First-principles data

Hg₄MnSe₅ (space group #82) was studied in HSE06, where its computed least direct gap equals 0.53 eV.